When an S atom (bonded to H and C, and to Ti of the surface; donating an H bond to O) of intact adsorbed EtSH on chlorinated rutile TiO2(110), with 2.6 terminal Cl and 2.6 bridging Cl per nm² (adsorbed at a surface density of 0.87 × 10¹⁴ per cm²) is calculated with PBEsol ΔSCF on r²SCAN+rVV10 geometries (remark: its lab check passed, but had no case like this), the BE(S 2p3/2) relative to E_vac of the surface prior to adsorption (single-line experimental calibration) is 169.28 eV.

When vanadium incorporated on the aluminum sublattice in aluminum nitride (AlN) (charge +1, spin 1/2, about Cs symmetry, nucleus: Al with 4 N at 1.88 to 1.92 Å, 3.12 Å from the atom with the most spin) is calculated with DFT-HSE06 (remark: sensitive to the k-mesh), the ²⁷Al quadrupolar coupling constant is 4.02 MHz, the quadrupole asymmetry parameter is 0.50 and the Voronoi spin population of the atom is 0.001 electrons.

When the hydrogen-beryllium pair (Hᵢ–Be(Si)) in 4H-silicon carbide (4H polytype, charge 0, spin 1/2, on the quasi-cubic site of Si, about C1 symmetry, nucleus: Si with 4 C at 1.87 to 1.92 Å, 1.87 Å from the atom with the most spin) is calculated with PBEsol on HSE06 geometries, the Voronoi spin population of the atom is 0.006 electrons.

When CCHCHCHCHC(a) → CCHCHCCHC(a) + H(a) on RuAl(110)-Al/Ru is calculated with rev-vdW-DF2 (remark: this method missed its lab check), the transition-state energy relative to the adsorbed reactant is 0.74 eV.

When the nitrogen-boron pair (N(O)–B(Si)) in sinoite (disilicon dinitride oxide) (charge -1, spin 1/2, about C1 symmetry, nucleus: N with 1 B at 1.60 Å and 2 Si at 1.71 Å, 2.52 Å from the atom with the most spin) is calculated with DD-PBE0 on HSE06 geometries, the isotropic hyperfine parameter A_iso of ¹⁴N is 5.84 MHz, the axial part b of the ¹⁴N hyperfine interaction (A∥ = a_iso + 2b) is 1.98 MHz, the ¹⁴N quadrupole coupling constant e²qQ/h is -2.39 MHz and the Voronoi spin population of the atom is 0.032 electrons.

When the band of the bend of OH bonded to three La (the highest in wavenumber of 4 such; one mode per cell) at the reacting site after the step O-H* + O-HfCl3* → (O)2HfCl2* + HCl (earlier: HfCl4 binds at O-H and loses Cl as HCl) on hydroxylated (0001) surface of hexagonal La₂O₃ with 10.0 OH groups per square nanometer (1.2 nm² per periodic cell) is calculated with DFT-PBEsol (remark: such values missed their lab check in r2SCAN+rVV10; one of several forms of this termination; the product may have lower forms), the harm. freq. is 942 cm-1.

We ran DFT-PBEsol on the band of the rock of NH2 bonded to Hf and N (mixed with the twist of NH2 bonded to Hf and N; one mode per cell) at the reacting site after the step O-HfCl3* + N2H4 → O-HfCl2(NHNH2)* + HCl (earlier: HfCl4 binds at O-H and loses Cl as HCl) on alpha-cristobalite SiO₂ (101) surface carrying 4.9 × 10¹⁴ single silanols/cm² (1.6 nm² per periodic cell) (remark: not checked against measurements; another conformer than in r2SCAN+rVV10; the product may have lower forms; rough, from few k-points) and found that its in-plane infrared intensity I_x + I_y per cell is 99 km/mol.

We ran DFT-HSE06 on a sodium interstitial in zinc oxide (ZnO) (charge state +1) and found that its interatomic separation r(Na-O) for the 3 O atoms closest to Na is 2.15 Å, its Na–O stretching force constant for the 3 nearest O neighbors is 4.1 eV/Å², its interatomic separation r(Na-Zn) for the 3 Zn atoms closest to Na is 2.35 Å, its Na–Zn stretching force constant for the 3 nearest Zn neighbors is 5.1 eV/Å², its 4th to 6th shortest Na–O interatomic distance is 2.37 Å and its k_stretch(Na–O) for the 4th–6th nearest O is 0.7 eV/Å².

We ran r²SCAN molecular dynamics on the recoil ejection of Ga from the surface of reconstructed β-Ga₂O₃(010) surface, free of adsorbates (Ga recoil of 20.55 eV, one trajectory, polar 50° from the outward normal, azimuth random among open directions, Ga 0.29 Å below the topmost atom with 4 bonds to surface O atoms, 1.37 nm² cell, 0 K) and found that its height gained by the gallium atom after 97.96 fs is 3.50 Å, its height gained by the gallium atom after 117.53 fs is 4.01 Å and its height gained by the gallium atom after 139.33 fs is 4.53 Å.

We ran DFT-r2SCAN on H interstitial in amorphous In-Hf-Zn-O (In:Hf:Zn = 3:1:2) (averaged over sites) (remark: a learned potential made the glass; not checked against measurements; some of its traps are shallow in r2SCAN, and may ionise in a larger cell) and found that its E_rel of OH next to two trapped electrons (charge -1, hydride taken as zero) is -0.24 eV.

We ran DFT-HSE06 on interstitial silicon in silicon (Si) (total magnetic moment 0 μB for q = +2 and 1 μB for q = +1) (remark: one charge is never the lowest (negative U); such barriers missed their lab check, and real ones can be far lower) and found that its classical hole trapping barrier from configuration-coordinate potential energy curves, defect charge +1 before capture is 0.09 eV.

When an O atom (bonded to 1 In and 2 Ga at 1.83 to 2.07 Å) in amorphous InGaO_x (In/Ga = 1/1) (quenched sample no. 7, free of defects) is calculated with LAK on r²SCAN geometries (remark: such values missed their lab check; a learned potential made the glass), the ¹⁷O quadrupolar coupling constant C_Q is 5.23 MHz.

We ran HSE06 on r²SCAN+rVV10 geometries on an m-ZrO₂ (001) slab in vacuum (P21/c, 6 cation layers) (H₂O adsorbed on both faces, 3 per 27 Å² on each) (remark: not checked against measurements) and found that its relative energy ΔE taking the bulk m-phase (P21/c) and isolated H₂O at 0 K as zero is -52.7 meV per cation.

When an excess Nb atom in non-crystalline Ru₅₀Zr₅₀ (relaxed from the largest voids, site-averaged) is calculated with RPBE on r²SCAN geometries (remark: not checked against measurements; a learned potential made the glass), the solution energy with respect to elemental bulk Nb is 0.57 eV.

When MoO₂(acac)2 on Mo(321) bearing 5.4 Si per square nanometre (1.67 nm² cell, acac: acetylacetonate) is calculated with rev-vdW-DF2 (remark: this method missed its lab check on clean surfaces), the energy of adsorption (negative = exothermic) is -4.01 eV.

We ran r²SCAN-D4/SMD//B3LYP-D4 with no outer waters on the aqueous conversion of [Hf(C7H4O3)(H2O)6]²⁺ (square antiprismatic, singlet, ligand bound by 1 carboxyl O and 1 phenolic O) to [Hf(C7H5O3)(OH)(H2O)5]²⁺ (dodecahedral, singlet, ligand bound by 2 carboxyl O, protonated at phenolic O) (balanced by liquid water; ligand, in any protonation state: salicylate) (remark: not checked against measurements) and found that its standard free energy change ΔG° at 25 °C is -3.4 kJ mol⁻¹.